Computed values

Within DFT (r2SCAN), Ru4SmSn6 (#121) is found to have an electric field gradient (EFG) V_zz at ruthenium nuclei of 5.27 ×10²¹ V/m², a η of the EFG at Ru of 0.12, a magnitude of the Ru quadrupole coupling constant of 58.6 MHz and a highest NQR transition frequency for Ru of 17.5 MHz.

Within DFT (r2SCAN), AuHf4N2P (#187) is found to have an electric field gradient (EFG) V_zz at phosphorus nuclei of 0.74 ×10²¹ V/m², a η of the EFG at P of 0.00, an electric field gradient (EFG) V_zz at nitrogen nuclei of -0.44 ×10²¹ V/m², a η of the EFG at N of 0.00, a magnitude of the N quadrupole coupling constant of 0.217 MHz and a highest NQR transition frequency for N of 0.163 MHz.

HgMg3S4 (#215) was studied in DFT (r2SCAN), where its electric field gradient (EFG) V_zz at magnesium nuclei equals -0.36 ×10²¹ V/m², its η of the EFG at Mg equals 0.00, its magnitude of the Mg quadrupole coupling constant equals 1.74 MHz, its highest NQR transition frequency for Mg equals 0.521 MHz, its electric field gradient (EFG) V_zz at mercury nuclei equals 0.00 ×10²¹ V/m² and its electric field gradient (EFG) V_zz at sulfur nuclei equals 5.79 ×10²¹ V/m².

Within DFT (r2SCAN), KAgCO3 (Ibca) is found to have an electric field gradient (EFG) V_zz at carbon nuclei of 2.77 ×10²¹ V/m² and a η of the EFG at C of 0.31.

Within DFT (r2SCAN), TbGa3(BO3)4 (R32) is found to have an electric field gradient (EFG) V_zz at gallium nuclei of -1.23 ×10²¹ V/m², a η of the EFG at Ga of 0.07, a magnitude of the Ga quadrupole coupling constant of 5.10 MHz and a highest NQR transition frequency for Ga of 2.55 MHz.

Au3PdSr2Zn4 (#115) was studied in DFT (r2SCAN), where its electric field gradient (EFG) V_zz at strontium nuclei equals 0.40 ×10²¹ V/m², its η of the EFG at Sr equals 0.37, its magnitude of the Sr quadrupole coupling constant equals 2.91 MHz, its highest NQR transition frequency for Sr equals 0.480 MHz, its electric field gradient (EFG) V_zz at palladium nuclei equals 6.45 ×10²¹ V/m² and its η of the EFG at Pd equals 0.00.

Within DFT (r2SCAN), orthorhombic-I O2Zr (#61) is found to have an electric field gradient (EFG) V_zz at zirconium nuclei of 5.10 ×10²¹ V/m², a η of the EFG at Zr of 0.30, a magnitude of the Zr quadrupole coupling constant of 21.7 MHz and a highest NQR transition frequency for Zr of 6.40 MHz.

Within DFT (r2SCAN), FKO6Te3 (#148) is found to have an electric field gradient (EFG) V_zz at potassium nuclei of -0.60 ×10²¹ V/m², a η of the EFG at K of 0.00, a magnitude of the K quadrupole coupling constant of 0.879 MHz, a highest NQR transition frequency for K of 0.440 MHz, an electric field gradient (EFG) V_zz at tellurium nuclei of -52.7 ×10²¹ V/m² and a η of the EFG at Te of 0.15.

Within DFT (r2SCAN), AuC2GaSc4 (#187) is found to have an electric field gradient (EFG) V_zz at gallium nuclei of -19.5 ×10²¹ V/m², a η of the EFG at Ga of 0.00, a magnitude of the Ga quadrupole coupling constant of 80.8 MHz, a highest NQR transition frequency for Ga of 40.4 MHz, an electric field gradient (EFG) V_zz at carbon nuclei of 0.61 ×10²¹ V/m² and a η of the EFG at C of 0.00.

La3Ru2In3 (C2/m) was studied in DFT (r2SCAN), where its electric field gradient (EFG) V_zz at ruthenium nuclei equals 16.7 ×10²¹ V/m², its η of the EFG at Ru equals 0.69, its magnitude of the Ru quadrupole coupling constant equals 186 MHz and its highest NQR transition frequency for Ru equals 51.8 MHz.

NRhSr2 (#123) was studied in r2SCAN+rVV10, where its electric field gradient (EFG) V_zz at nitrogen nuclei equals -3.61 ×10²¹ V/m², its η of the EFG at N equals 0.00, its magnitude of the N quadrupole coupling constant equals 1.79 MHz and its highest NQR transition frequency for N equals 1.34 MHz.

Within r2SCAN+rVV10, C13H14N2O5S (#2) is found to have an electric field gradient (EFG) V_zz at sulfur nuclei of 19.7 ×10²¹ V/m², a η of the EFG at S of 0.86, a magnitude of the S quadrupole coupling constant of 33.0 MHz and a highest NQR transition frequency for S of 18.4 MHz.

Within r2SCAN+rVV10, Ba2Mg2OSb2 (#194) is found to have an electric field gradient (EFG) V_zz at magnesium nuclei of -1.68 ×10²¹ V/m², a η of the EFG at Mg of 0.00, a magnitude of the Mg quadrupole coupling constant of 8.08 MHz, a highest NQR transition frequency for Mg of 2.42 MHz, an electric field gradient (EFG) V_zz at antimony nuclei of -8.53 ×10²¹ V/m² and a η of the EFG at Sb of 0.00.

BeCl4GaNa (#11) was studied in DFT (r2SCAN), where its electric field gradient (EFG) V_zz at sodium nuclei equals 0.46 ×10²¹ V/m², its η of the EFG at Na equals 0.65, its magnitude of the Na quadrupole coupling constant equals 1.16 MHz, its highest NQR transition frequency for Na equals 0.619 MHz, its electric field gradient (EFG) V_zz at beryllium nuclei equals -0.10 ×10²¹ V/m² and its η of the EFG at Be equals 0.14.

Within DFT (r2SCAN), Sr2AgZn (Amm2) is found to have an electric field gradient (EFG) V_zz at silver nuclei of 6.23 ×10²¹ V/m², a η of the EFG at Ag of 0.93, an electric field gradient (EFG) V_zz at zinc nuclei of 2.82 ×10²¹ V/m², a η of the EFG at Zn of 0.57, a magnitude of the Zn quadrupole coupling constant of 8.32 MHz and a highest NQR transition frequency for Zn of 2.36 MHz.

Within DFT (r2SCAN), BaCaPd2In2 (P-3m1) is found to have an electric field gradient (EFG) V_zz at indium nuclei of 10.7 ×10²¹ V/m², a η of the EFG at In of 0.00, a magnitude of the In quadrupole coupling constant of 199 MHz and a highest NQR transition frequency for In of 33.1 MHz.

BiBr6KPb (#163) was studied in r2SCAN+rVV10, where its electric field gradient (EFG) V_zz at bismuth nuclei equals 0.78 ×10²¹ V/m², its η of the EFG at Bi equals 0.00, its magnitude of the Bi quadrupole coupling constant equals 8.01 MHz, its highest NQR transition frequency for Bi equals 1.33 MHz, its electric field gradient (EFG) V_zz at bromine nuclei equals -17.7 ×10²¹ V/m² and its η of the EFG at Br equals 0.93.

Within r2SCAN+rVV10, BiTeY3 (#62) is found to have an electric field gradient (EFG) V_zz at bismuth nuclei of 23.2 ×10²¹ V/m², a η of the EFG at Bi of 0.31, a magnitude of the Bi quadrupole coupling constant of 237 MHz, a highest NQR transition frequency for Bi of 39.2 MHz, an electric field gradient (EFG) V_zz at tellurium nuclei of 6.58 ×10²¹ V/m² and a η of the EFG at Te of 0.42.

Cl6PbTlU (#163) was studied in r2SCAN+U, where its electric field gradient (EFG) V_zz at thallium nuclei equals 1.42 ×10²¹ V/m², its η of the EFG at Tl equals 0.00, its electric field gradient (EFG) V_zz at lead nuclei equals 4.25 ×10²¹ V/m², its η of the EFG at Pb equals 0.00, its electric field gradient (EFG) V_zz at chlorine nuclei equals -4.79 ×10²¹ V/m² and its η of the EFG at Cl equals 0.51.

Within DFT (r2SCAN), AlGaZn14 (#123) is found to have an electric field gradient (EFG) V_zz at aluminum nuclei of 0.28 ×10²¹ V/m², a η of the EFG at Al of 0.00, a magnitude of the Al quadrupole coupling constant of 0.986 MHz and a highest NQR transition frequency for Al of 0.296 MHz.

Within DFT (r2SCAN), AgLa5Mg4 (#123) is found to have an electric field gradient (EFG) V_zz at silver nuclei of -3.05 ×10²¹ V/m² and a η of the EFG at Ag of 0.00.

Within DFT (r2SCAN), Ba2Sr3CaMg2Si4O16 (P3m1) is found to have an electric field gradient (EFG) V_zz at calcium nuclei of -2.83 ×10²¹ V/m², a η of the EFG at Ca of 0.00, a magnitude of the Ca quadrupole coupling constant of 2.79 MHz and a highest NQR transition frequency for Ca of 0.597 MHz.

Within DFT (r2SCAN), Au3Sb2 (#15) is found to have an electric field gradient (EFG) V_zz at antimony nuclei of 9.42 ×10²¹ V/m², a η of the EFG at Sb of 1, a magnitude of the Sb quadrupole coupling constant of 124 MHz and a highest NQR transition frequency for Sb of 32.7 MHz.

Within r2SCAN+U, Ba3Fe2MnO8 (#164) is found to have an electric field gradient (EFG) V_zz at manganese nuclei of -0.48 ×10²¹ V/m², a η of the EFG at Mn of 0.00, a magnitude of the Mn quadrupole coupling constant of 3.87 MHz, a highest NQR transition frequency for Mn of 1.16 MHz, an electric field gradient (EFG) V_zz at iron nuclei of -9.70 ×10²¹ V/m² and a η of the EFG at Fe of 0.00.